* Sb on Se's site in free-standing monolayer 2H-MoSe2: rev-vdW-DF2 (remark: a lower bound, as the guest's own compounds aren't counted; not checked against measurements) E_f(q = 0), Mo-rich, μ_Sb = μ(solid Sb) 1.09 eV, E_f(q = 0), Se-rich, μ_Sb = μ(solid Sb) 2.01 eV
* Pd_N defect in a freestanding h-BN monolayer: rev-vdW-DF2 (remark: not checked against measurements) formation energy when neutral (from fcc Pd and N2 gas) 6.92 eV